Computed values

Fe₇Co₅Ni₂ (P2/m, monoclinic) (-2% [001] uniaxial strain) was studied in MACE-MPA-0 (machine-learned potential), where its energy relative to the unstrained cell equals 1.997 meV/atom and its uniaxial stress, positive in tension equals -2.796 GPa.
HfPtSe4 (P2/m) (+1% biaxial strain in the (100) plane) was studied in optB88-vdW, where its computed band gap equals 0.19 eV.
Al₄PAs₂Sb (Pmm2, orthorhombic) was studied in PBE0, where its computed band gap equals 2.04 eV.
Within r²SCAN, InGaB₂N₄ (Pm, monoclinic) is found to have a computed smallest direct gap of 1.047 eV.